Calculated properties

amorphous InGaZnO4 quenched at 3 K/ps, O atom (bonded to 2 In and 1 Ga; to 2 In and 2 Ga without the defect; 2.53 Å from the defect) at an O vacancy holding one H (charge -1; as H on metal; the missing O was bonded to 3 Ga; nearest metals Ga at 1.9 Å, Ga at 2.4 Å, Ga at 2.5 Å, Ga at 2.7 Å and Zn at 3.4 Å) / LAK on r2SCAN geometries (remark: such values missed their lab check; a learned potential made the glass; it may ionize in a larger cell; metals trap two of the electrons, and in HSE06 such forms are almost never as stable as charge +1) / ¹⁷O quadrupole coupling constant (C_Q) 3.82 MHz
amorphous InGaZnO_x (In/Ga/Zn molar ratio 4/2/3), O atom (bonded to 3 In; 2.50 Å from the defect) at an O vacancy holding one H (charge -1; as H on metal; the missing O was bonded to 1 In, 1 Ga and 1 Zn; nearest metals Ga at 1.4 Å, In at 1.8 Å, Zn at 2.2 Å, In at 3.2 Å and Zn at 3.3 Å) / LAK on r2SCAN geometries (remark: such values missed their lab check; a learned potential made the glass; it may ionize in a larger cell; metals trap two of the electrons, and in HSE06 such forms are almost never as stable as charge +1) / ¹⁷O quadrupole coupling constant (C_Q) 5.89 MHz
amorphous InGaZnO_x (In/Ga/Zn molar ratio 1/4/1), O atom (bonded to 2 Ga and 1 Zn at 1.83 to 1.92 Å), defect-free, melt-quenched sample 1 / r2SCAN with semicore states (remark: such values missed their lab check; a learned potential made the glass) / ¹⁷O quadrupole coupling constant (C_Q) 4.86 MHz
amorphous oxide of In and Zn in the atomic ratio 1:5, O atom (bonded to 1 In and 3 Zn; 2.83 Å from the defect) at interstitial H (charge +1; as a hydroxyl; nearest metals Zn at 2.4 Å, Zn at 2.4 Å, Zn at 2.4 Å, Zn at 2.5 Å and Zn at 2.5 Å) / HSE06 on r2SCAN geometries (remark: such values missed their lab check; a learned potential made the glass; the sign means little, as η is near 1) / ¹⁷O quadrupole coupling constant (C_Q) 2.33 MHz
amorphous In-Ga-Zn oxide (In:Ga:Zn = 1:2:1), O atom (bonded to 2 Ga and 2 Zn; 3.03 Å from the defect) at an O vacancy (charge +2; the missing O was bonded to 1 In, 2 Ga and 1 Zn; nearest metals Ga at 2.4 Å, Zn at 2.5 Å, In at 2.5 Å, Ga at 2.8 Å and Ga at 3.6 Å) / DFT (r2SCAN) (remark: such values missed their lab check; a learned potential made the glass) / ¹⁷O quadrupole coupling constant (C_Q) 2.49 MHz / EFG tensor asymmetry 0.53
amorphous InGaZnO_x (In/Ga/Zn molar ratio 2/2/1), O atom (bonded to 2 In and 2 Ga; 3.97 Å from the defect) at interstitial H (charge +1; as a hydroxyl; nearest metals Ga at 2.4 Å, In at 2.5 Å, Zn at 2.8 Å, Ga at 2.9 Å and In at 3.4 Å) / DFT (r2SCAN) (remark: such values missed their lab check; a learned potential made the glass) / ¹⁷O quadrupole coupling constant (C_Q) -1.37 MHz / EFG tensor asymmetry 0.06
amorphous oxide of In and Ga in the atomic ratio 3:1, O atom (bonded to 3 In; 2.58 Å from the defect) at interstitial H (charge -1; as H on metal; nearest metals In at 1.8 Å, In at 1.9 Å, Ga at 3.1 Å, In at 3.2 Å and In at 3.4 Å) / LAK on r2SCAN geometries (remark: such values missed their lab check; a learned potential made the glass; usually not the lowest form at this charge; includes a lasting rearrangement of the glass) / ¹⁷O quadrupole coupling constant (C_Q) -3.94 MHz
amorphous Ga-Zn oxide (Ga:Zn = 1:2), O atom (of a hydroxyl; neighbours Zn at 1.93 Å (which has 4 O), Zn at 2.00 Å (4 O); H at 0.973 Å; 0.97 Å from the defect) at interstitial H (charge -1; as a hydroxyl; nearest metals Zn at 2.5 Å, Zn at 2.7 Å, Zn at 2.8 Å, Ga at 2.9 Å and Ga at 3.0 Å) / LAK on r2SCAN geometries (remark: such values missed their lab check; a learned potential made the glass; it may ionize in a larger cell; metals trap two of the electrons, and in HSE06 such forms are almost never as stable as charge +1; the sign means little, as η is near 1) / ¹⁷O quadrupole coupling constant (C_Q) -6.65 MHz / EFG tensor asymmetry 0.94
amorphous InGaZnO_x (In/Ga/Zn molar ratio 3/1/1), O atom (bonded to 3 In and 1 Ga; 2.88 Å from the defect) at interstitial H (charge +1; as a hydroxyl; nearest metals In at 2.4 Å, In at 2.5 Å, In at 2.6 Å, Ga at 3.1 Å and In at 3.1 Å) / HSE06 on r2SCAN geometries (remark: such values missed their lab check; a learned potential made the glass) / ¹⁷O quadrupole coupling constant (C_Q) -3.29 MHz
amorphous In-Ga-Zn oxide (In:Ga:Zn = 2:1:3), O atom (bonded to 1 In, 1 Ga and 1 Zn at 1.92 to 2.10 Å), defect-free, quenched sample 1 / DFT (r2SCAN) (remark: such values missed their lab check; a learned potential made the glass) / ¹⁷O quadrupole coupling constant (C_Q) -3.40 MHz / EFG tensor asymmetry 0.88
amorphous In-Ga-Zn oxide (In:Ga:Zn = 3:1:2), O atom (bonded to 2 In and 1 Zn; 3.18 Å from the defect) at an O vacancy holding one H (charge +1; as H on metal; the missing O was bonded to 4 In; nearest metals In at 2.0 Å, In at 2.3 Å, In at 2.4 Å, In at 2.4 Å and In at 3.4 Å) / DFT (r2SCAN) (remark: such values missed their lab check; a learned potential made the glass; the structure isn't a minimum in HSE06; includes a lasting rearrangement of the glass) / ¹⁷O quadrupole coupling constant (C_Q) 4.90 MHz / EFG tensor asymmetry 0.42
amorphous InGaZnO_x (In/Ga/Zn molar ratio 2/1/2), O atom (bonded to 1 Ga and 3 Zn at 1.84 to 2.12 Å), defect-free, melt-quenched sample 3 / LAK on r2SCAN geometries (remark: such values missed their lab check; a learned potential made the glass) / ¹⁷O quadrupole coupling constant (C_Q) -2.63 MHz